Calculated properties

At the HSE06@PBE level, the (110) surface of zinc-blende GaAs (F-43m) (12.2 Å film) shows an electron affinity χ of 3.82 eV. In experiments on it, the electron affinity is 4.07 eV (single crystal, (110) face, photoelectric threshold minus gap).
At the GGA-PBEsol level, a (010) slab of scandium aluminum nitride (ScAlN2) (Pmmn) (4.4 Å thick) shows an electron affinity χ of 2.50 eV.
At the r²SCAN level, a (010) slab of indium gallium aluminum phosphide (In2Ga2AlP5) (Cm) (6.0 Å thick) shows an electron affinity χ of 4.77 eV.
According to PBE+D3(BJ), a two-dimensional structure of TiZrN2Cl2 (Pmm2) (2 layers thick) (remark: doubtful) has an electron affinity χ of 5.21 eV.
According to GGA-PBE, a (11-20) slab of indium aluminum sulfide (InAlS3) (R3c) (9.5 Å thick) has an electron affinity χ of 4.83 eV.
At the GGA-PBEsol level, the (010) surface of SnSiO4 (Cmmm) (9.8 Å film) shows an electron affinity χ of 5.78 eV.
According to rev-vdW-DF2, a two-dimensional structure of boron nitride (BN) (P-6m2) (2 layers thick) (remark: doubtful) has an electron affinity χ of 1.65 eV. In experiments on BN (cubic, F-43m), the electron affinity is -0.3 eV.
According to GGA-PBEsol, a (100) slab of lanthanum silver oxysulfide (LaAgOS) (P4/nmm) (8.2 Å thick) has an electron affinity χ of 2.50 eV.
At the LDA level, a (100) slab of ferroelectric orthorhombic hafnium oxide (10.6 Å thick) shows an electron affinity χ of 3.32 eV. In experiments on HfO2 (phase not stated), the electron affinity is 2.7 eV.
According to HSE06@PBE, a (110) slab of cubic indium phosphide (F-43m) (12.6 Å thick) has an electron affinity χ of 3.99 eV. Experimentally, it has an electron affinity of 4.38 eV (single crystal, (110) face, photoelectric threshold minus gap).
At the r²SCAN level, the (11-20) surface of wurtzite BeTe (P63mc) (16.0 Å film) shows an electron affinity χ of 2.89 eV.
At the r²SCAN level, a (110) slab of cubic gallium phosphide (11.7 Å thick) shows an electron affinity χ of 4.12 eV. In experiments on it, the electron affinity is 3.45 eV (single crystal, (110) face, cleaved surface, approximate preliminary value, photoemission).